We ran DFT-LDA on RbLi2BiCl6 [R-3] and found that its directionally averaged hole effective mass (harmonic mean) is 2.948 m₀.

When Al₅P₂Sb₃ [R3m, no. 160] is calculated with DFT (PBEsol), the directionally averaged hole effective mass (harmonic mean) is 0.228 m₀, the G_H is 33.53 GPa, the Young's modulus (Voigt–Reuss–Hill average) is 85.37 GPa, the C11 is 112.0 GPa and the C12 is 39.02 GPa.

We ran rev-vdW-DF2 on AlGaGe₂S₆ [P312, no. 149] and found that its directionally averaged hole effective mass (harmonic mean) is 0.972 m₀, its median photon energy of the optical transitions is 4.910 eV and its ΔE_mix vs. P-31m AlGeS₃ and P-31m GaGeS₃ is 0.709 meV atom⁻¹.

When In₄Hf₂SnO₁₂ [P1, no. 1] is calculated with MVS (remark: doubtful), the directionally averaged hole effective mass (harmonic mean) is 2.780 m₀.